Calculated properties

rhombohedral LiPb(10-11) on a hexagonal CdS(11-20) substrate / r2SCAN+rVV10 / smallest cross-interface atomic separation 2.40 Å / interface dipole -1.77 eV
spinel MgSc<sub>2</sub>S<sub>4</sub>(110) on a trigonal Mg<sub>3</sub>Nb<sub>6</sub>O<sub>11</sub>(11-20) substrate / r2SCAN+rVV10 / interface separation energy 1.82 J/m2 / smallest cross-interface atomic separation 1.97 Å / interface dipole 0.03 eV